First-principles data

Within DFT-PBEsol, O at the Σ5 (001) twist grain boundary in fcc Ir (1.35 solute atoms per nm²) (remark: the same calculation in r2SCAN missed its lab check) is found to have an energy change on moving the solute from its most stable bulk Ir site to the most stable segregation site (negative if bound) of -1.49 eV.